Calculated properties

r²SCAN+rVV10 predicts that CH4(ads) on clean Ag(111) (non-dissociative adsorption, θ = 0.87 nm⁻²) (remark: this method missed its lab check) has an adsorption energy, defined as E(adsorbate/surface) − E(surface) − E(free adsorbate) of -0.16 eV.

HSE06 ΔSCF on r²SCAN+rVV10 geometries predicts that a surface In atom (bonded to 5 O, and to Br of the adsorbate; 0.9 Å below the adsorbate-free surface's top heavy atom; one of 2 alike) beside reacted HBr (split into Br (on In) and H (on O)) on C-type (bixbyite) In2O3(111) without adsorbates (adsorption density 0.56 nm⁻²) (remark: its lab check passed, but had no case like this; other products may be lower) has an In 3d5/2 binding energy shift relative to the substrate peak of 0.23 eV.

rev-vdW-DF2 gives Al/Ru-terminated RuAl(110) with adsorbed Al(C2H5)2F (remark: this method missed its lab check) an energy of adsorption (negative = exothermic) of -2.05 eV and a reaction energy to form it from solid aluminum and gaseous CH4, HF and H2 of -0.53 eV.

r²SCAN + T-matrix and Boltzmann transport predicts that a Zr_Ga center in zinc-blende gallium arsenide (F-43m) (neutral charge state with 1 unpaired electron) (remark: this method missed its lab check; leaves out scattering by the defect's spin or reorientation) has a defect density required to reduce the lattice thermal conductivity by 10% at 300 K of 1.5e+18 cm⁻³ and a defect density required to reduce the lattice thermal conductivity by 50% at 300 K of 4.4e+19 cm⁻³.

DFT-r2SCAN gives a Rh_i center in alpha-aluminum oxide (R-3c) (lowest-energy configuration for each charge state) (remark: the supercell may bias an open shell's anisotropy; not checked against measurements) a min eig(Pij), elastic dipole tensor, q = +2, EF − E_VBM = 0 (positive for expansion) of 16.2 eV, an intermediate principal component of the defect elastic dipole in charge state +2, Fermi energy at the valence-band maximum, positive for a defect that expands the host of 19.9 eV and a maximum eigenvalue of the elastic dipole tensor Pij for q = +2 and EF = E_VBM (positive = expansive) of 44.4 eV.

RPBE//r²SCAN+rVV10 gives the etch step ClF3(g) → ClF2 (near the surface, with no covalent bond to it) + F (held as an anion, near the surface but with no covalent bond to it), with none of the surface's bonds parted (the first reaction of ClF3 near the Si-N back bond (to *NH) of (*N)2(*NH)SiF) on β-Si3N4(0001) with 6.0 NH2 and 6.0 NH per nm² (1.50 nm² cell) (remark: not checked against measurements; the gas has taken charge in one state, which semilocal DFT tends to put too low) a reaction energy ΔEr from the isolated reactants to the product of -0.46 eV.

r²SCAN+rVV10 predicts that the reaction HI(g) → I(surface) + 1/2 H2(g) on Ru(0001) surface carrying 1.3 adsorbed iodine atoms per nm², with no termination before adsorption (surface unit cell of 0.76 nm²) (remark: this method missed its lab check) has a mean energy change of the reaction on going from zero to this coverage of -2.70 eV.

RPBE//rev-vdW-DF2 gives the reaction Al(C2H5)(dmap)* → Al(dmap)* + C2H5* on Al-terminated NiAl(100) (dmap: 1-dimethylamino-2-propoxide) (remark: this method puts whole depositions too far uphill) a ΔEr (each adsorbed species calculated separately) of -0.49 eV.

LAK on r²SCAN geometries gives an O atom (bonded to 1 Ga and 2 Zn; 2.95 Å from the defect) at an O vacancy holding one H (charge -1; as H on metal; the missing O was bonded to 1 In, 1 Ga and 1 Zn; nearest metals In at 1.6 Å, Zn at 1.9 Å, Ga at 2.1 Å, Ga at 3.1 Å and Ga at 3.3 Å) in amorphous InGaZnO_x (In/Ga/Zn molar ratio 1/2/1) (remark: such values missed their lab check; a learned potential made the glass; it may ionize in a larger cell; metals trap two of the electrons, and in HSE06 such forms are almost never as stable as charge +1; includes a lasting rearrangement of the glass) an electric quadrupole coupling constant C_Q of the O-17 nucleus of 5.45 MHz.

r²SCAN+rVV10//rev-vdW-DF2 predicts that SiH3N(CH3)2* → SiH2N(CH3)2* + H* on Ni/Si-terminated NiSi(111) with 2.6 preadsorbed PF3 per nm² (1.16 nm² surface supercell) (remark: the same calculation in rev-vdW-DF2 missed its lab check on clean surfaces' barriers; the saddle has no imaginary mode on a rigid slab; the layer rearranges into a higher form than its reference, and a lower one may exist) has an apparent activation barrier, referenced to the gas-phase reactant of -1.04 eV.

r²SCAN ΔSCF on r²SCAN+rVV10 geometries gives a C atom (bonded to H and 2 C; one of 3 alike) of intact adsorbed pyridine on hydroxyl-covered m-HfO2(-111) with terminal OH at 2.3/nm², bridging OH at 2.3/nm² and H2O at 2.3/nm² (adsorption density 0.76 nm⁻²) (remark: not checked against measurements) a C 1s core-electron binding-energy shift relative to C bonded to H and 2 C in pyridine vapor, mean over 3 such atoms of -0.16 eV, an initial-state part of the C 1s shift (relative to C bonded to H and 2 C in gaseous pyridine, a mean over 3 such atoms) of 0.94 eV and a final-state (screening) part of the C 1s shift (relative to C bonded to H and 2 C in gaseous pyridine, a mean over 3 such atoms) of -1.10 eV.

DFT-r2SCAN predicts that interstitial H in the near-interface region of the SiO2/GaN(1-100) system (3.5 Å deep in the amorphous SiO2 measured from interface #2, number of bonds: 1 to O for charge +1 e, 1 to Si for charge -1 e) (remark: one site in one model; one charge is only metastable; its depth differs with its charge; the same calculation in HSE06 missed its lab check) has a (+1/0) charge transition level above the VBM of GaN of 3.89 eV.